Simulation summary

Compound  Space group  System  Theory  Remark  Result
GeSiTe$_2$Se$_2$  C2  -  HSE06  -  calculated energy gap 1.45 eV
Ag$_2$BeSiTe$_4$  I-4  -  HSE06  -  calculated smallest direct gap 1.82 eV
BaLa$_{11}$Sb$_4$Te$_8$  P4/mmm  -  r2SCAN+rVV10  -  bulk modulus B 56 GPa
Ba$_8$Ag$_2$As$_2$Se$_3$S  P-4m2  (112) surface  r2SCAN  perhaps lowered by a distortion  surface energy per unit area 0.62 J/m2
Pt$_2$Cu$_5$  C2/m  -  r2SCAN  -  formation enthalpy -0.13 eV per atom
Ag$_4$Ga$_3$AlTe$_8$  P-4  (110) surface  r2SCAN+rVV10  -  surface energy per unit area 0.41 J/m2
Ag$_7$Hg(AsO$_4$)(SO$_4$)Te$_2$  P2$_1$  -  G0W0 with spin-orbit coupling  -  calculated energy gap 1.09 eV
Ga$_2$Si$_2$O$_7$  C2/c  -  r2SCAN  -  bulk modulus B 129 GPa